Simulation summary

Formula; Case; Functional; Remark; Result
pristine GaP(110) surface; "etch step (*Cl)2(*PH)GaCl → the surface without it + GaCl3(g) (GaCl3 leaving; once the site has reacted with 3 HCl), simulation cell with a 1.25 nm² cross-section parallel to the surface"; ωB97M-V//r2SCAN+rVV10; "not checked against measurements; no saddle was found"; activation energy barrier 1.80 eV
hexacoordinate site on the (100) face of ScF3; ligand transfer F* + Si(CH3)4 → CH3* + SiF(CH3)3, which hands CH3 to a top Sc atom (originally bonded to 6 F), simulation cell with a 1.62 nm² cross-section parallel to the surface; r2SCAN+rVV10; this method missed its lab check on barriers; "E(TS) − E(adsorbed state) 1.85 eV; relative energy of the transition state, with the separated reactants as zero 0.99 eV; ETS − E_intermediate for the reverse step 0.86 eV; largest cumulative energy rise from any state to a later one on the reaction and desorption pathway 2.04 eV"
SiO2 (amorphous, free surface OH: 1.4 nm⁻²); "etch step (*O)2SiF2 + HF(g) + H2O(g) → (*O)SiF3 + *OH + H2O(g) (HF breaking the Si-O back bond, with H2O as the proton's relay; once the site has reacted with 1 HF), Si center, neighbors before reaction F (1.58 Å), F (1.58 Å), O (1.59 Å) and O (1.61 Å), scission of the 1.61 Å bond, 1.45 nm² cell"; rev-vdW-DF2//r2SCAN+rVV10; "r2SCAN+rVV10 missed its lab check on barriers; one patch of a glass that a learned potential made; one site of one small amorphous model; the surface is metastable, as it has a lower form"; "E_act (adsorbed reactants → TS) 1.04 eV; transition-state energy minus the sum of the isolated reactant energies -0.22 eV; reverse barrier from the adsorbed products 1.18 eV"
Si(100)-(2×1), with one H on each dimer atom; reaction Si-H* + SiH2(NMe2)2 → Si-SiH2(NMe2)* + HNMe2 (ligand exchange on a hydrogen-ended surface), 1.18 nm² cell; HSE06-D3(BJ)//r2SCAN+rVV10; "not checked against measurements; a higher saddle may lie on the way"; "E_act (adsorbed reactants → TS) 0.90 eV; energy of the activated complex with the isolated reactants taken as zero 0.26 eV; activation energy of the back reaction from an intermediate 0.37 eV"